DFT results

TiHf3C4 [Cmmm], Nb_Hf center (site 2 of 2), 16.7% Nb doping | optB88-vdW | density of states within about 0.4 eV of the Fermi level: 0.181 states/eV per atom